First-principles data

When CoPtO4 (I41md) is calculated with PBEsol+U, the density of states within about 0.4 eV of the Fermi energy is 0.462 states/eV per atom, the spin polarization near the Fermi level is 16.49 % and the maximum site-projected spin moment is 1.760 Bohr magnetons.
When a neutral Cu-on-Ge antisite (CuGe) in CuAlGe (F-43m) (24-site supercell) is calculated with HSE06 hybrid DFT, the density of states within about 0.4 eV of the Fermi energy is 0.237 states/eV per atom.
We ran GGA-PBEsol on Nb substituting for Mo (NbMo) in TiMoC2 (R-3m) (1 in every 7 substituted) and found that its density of states within about 0.4 eV of the Fermi energy is 0.345 states/eV per atom.
We ran BLYP on Ag7Zn2Ga2 (Imm2) and found that its density of states within about 0.4 eV of the Fermi energy is 0.253 states/eV per atom.
We ran GGA-PBEsol on Cl substituting for Te (ClTe) in MgPd7As2Te2 (I4/mmm) (1 in every 4 substituted) and found that its density of states within about 0.4 eV of the Fermi energy is 0.436 states/eV per atom.
When As substituting for Ge (AsGe) in La4GeTe3 (Cmmm) (1 in every 4 substituted) is calculated with HSE06 hybrid DFT, the density of states within about 0.4 eV of the Fermi energy is 0.380 states/eV per atom.
We ran rVV10 on Bi substituting for Sc (BiSc) in ScHCl (R-3m) (1 in every 8 substituted) and found that its density of states within about 0.4 eV of the Fermi energy is 0.215 states/eV per atom.
When GdRu4Sn6 (I-42m) is calculated with r2SCAN meta-GGA, the density of states within about 0.4 eV of the Fermi energy is 0.545 states/eV per atom, the spin polarization near the Fermi level is -0.75 % and the maximum site-projected spin moment is 6.819 Bohr magnetons.
When HfZrCS (P63mc) is calculated with DFT-LDA, the density of states within about 0.4 eV of the Fermi energy is 0.222 states/eV per atom.
We ran r2SCAN meta-GGA on a neutral Hf vacancy defect (VHf) (4-fold site) in Hf5Sb3 (Fmmm) (32-site supercell) and found that its density of states within about 0.4 eV of the Fermi energy is 0.506 states/eV per atom.
When B6N3P2As (P3m1) is calculated with HSE06 hybrid DFT, the density of states within about 0.4 eV of the Fermi energy is 0.013 states/eV per atom.
We ran DFT-LDA on Sn3Si5 (P3m1) and found that its density of states within about 0.4 eV of the Fermi energy is 0.210 states/eV per atom.
When Sn substituting for Ga (site 4 of 6) in Ga6N3As2Sb (Cm) (1 in 18) is calculated with HSE06 hybrid DFT, the density of states within about 0.4 eV of the Fermi energy is 0.034 states/eV per atom.
We ran DFT-LDA on a neutral Au-on-Sn antisite in AgAu3Sn (C2/c) (30-atom cell) and found that its density of states within about 0.4 eV of the Fermi energy is 0.295 states/eV per atom.
We ran HSE06 hybrid DFT on Se substituting for O (SeO) (3-fold site) in CaCuO2 (Cmcm) (1 in every 16 substituted) and found that its density of states within about 0.4 eV of the Fermi energy is 0.032 states/eV per atom.
We ran GAM on Ti3VO8 (Immm) and found that its density of states within about 0.4 eV of the Fermi energy is 0.276 states/eV per atom, its spin polarization near the Fermi level is 97.51 % and its maximum site-projected spin moment is 1.039 Bohr magnetons.